Calculations on C28H14O6 (P2_1/c) (at a pressure of 8 GPa) with rVV10 (remark: doubtful: the cell isn't fully relaxed) yield a hole mass (harmonic mean over directions) of 1.399 m_e. Calculations on C12H16CdN2S8 (C2/m) ((010) plane strained biaxially by +1.6%) with rVV10 (remark: doubtful) yield a hole mass (harmonic mean over directions) of 2.307 m_e. With r2SCAN+D3(BJ), we obtain for AlBr4Ga3S4 (Cm) a hole mass (harmonic mean over directions) of 1.227 m_e. Calculations on CdS2Se3Zn4 (Imm2) with TM yield a hole mass (harmonic mean over directions) of 0.321 m_e.